DFT results

At the r2SCAN on HSE06 geometries level, hafnium at the aluminum position in theta-aluminum oxide (charge 0, spin 1/2, on the Al site with 6 O at a mean 1.93 Å, about Cs symmetry, nucleus: Al with 6 O at 1.81 to 1.99 Å, 3.05 Å from the atom with the most spin, mean of 2 alike) (remark: the isotropic part lacks core polarization) shows an isotropic ²⁷Al hyperfine coupling a of 67.6 MHz and an axial ²⁷Al hyperfine coupling b (A∥ = a + 2b) of 1.74 MHz.